Calculated properties

Compound & Symmetry & System & observed & Functional & Remark & Result \\
\hline
MgSnGe2O6 & R3 & sheet, 2 layers & - & r2SCAN+rVV10 & doubtful & E_vac − E_CBM 2.58 eV \\
BaV₂O₆ & P2₁/c, No. 14 & - & BaV2O6 (C222): formation enthalpy -2282 kJ/mol, or -2.6279 eV/atom (298 K) & GGA-PBEsol & - & formation enthalpy -2.66 eV atom⁻¹ \\
MgCdTe₂ & C2/m, No. 12 & neutral Mg-on-Cd antisite defect (Mg_Cd), 48 atoms per supercell, pure elements as reference & - & HSE & doubtful: it includes the strain energy of another functional's geometry & formation energy E_f -1.18 eV \\
TiNi6Ge6 & P6/mmm & (10-11) surface, 3.8 Å film & - & GGA-PBEsol & - & total magnetic moment per atom 0.00 μB/atom \\
Ti₆PdIn & Pm3̄, No. 200 & Au incorporated on the Pd sublattice (Au_Pd), 1/4 substitution & - & rVV10 & - & substitution energy E_sub -0.16 eV \\
Ti₃AuAl₂ & Cmmm, No. 65 & - & - & HSE & doubtful: it includes the strain energy of another functional's geometry & formation enthalpy -0.45 eV atom⁻¹ \\
ScGeNbO₆ & P4₂nm, No. 102 & - & - & GGA-PBEsol & - & Voigt–Reuss–Hill shear modulus 100.9 GPa; isotropic Young's modulus in the Voigt–Reuss–Hill (VRH) scheme 260.6 GPa; elastic stiffness coefficient c11 267.4 GPa; elastic stiffness coefficient c12 172.3 GPa \\
RbLiBr₂ & Immm, No. 71 & - & - & TASK & - & electron effective mass 0.42 mₑ \\
Cu₂Hg₄Al₂Te₃Se₅ & Pm, No. 6 & - & - & GGA-PBEsol & - & formation enthalpy -0.29 eV atom⁻¹ \\
Au2CuSn & R3m & - & - & HSE & - & average DOS within approximately ±0.4 eV of the Fermi level 0.272 states/eV per atom; Voigt–Reuss–Hill shear modulus 9.73 GPa; isotropic Young's modulus in the Voigt–Reuss–Hill (VRH) scheme 28.17 GPa; elastic stiffness coefficient c11 120.5 GPa; elastic stiffness coefficient c12 86.35 GPa; elastic stiffness coefficient c13 67.50 GPa \\
Ag3InGa3 & P63/mmc & (0001) surface, 9.5 Å film & - & SG4 & - & vacuum work function 4.18 eV \\
(112̄0)-oriented InAl₄P₃Sb₂ surface & R3m, No. 160 & t_film = 8.2 Å & - & HSE & - & ionization potential 5.52 eV \\